compound  symmetry  theory  compression modulus [GPa]
trigonal NaNb12C9S6  P-31m  DFT (r2SCAN)  94
cubic TiFe3Co8Si4  Pm-3m  DFT (r2SCAN)  227
orthorhombic NbWCo2BC  Pmc21  DFT-PBEsol  343
monoclinic PbCuV2O8  C2/m  r2SCAN+U  84
FeSiAsP  Pnma  DFT (r2SCAN)  142
monoclinic TlNi15AlSi7O32  Cm  r2SCAN+U  212
orthorhombic TiRu4Al5  Cmmm  DFT (r2SCAN)  198
rhombohedral Sc3Hf4N8  R-3m  r2SCAN+rVV10  218